La₈AgCu₂ (space group C2/m, no. 12) / HISS / density of states within about 0.4 eV of the Fermi level 0.795 states/eV per atom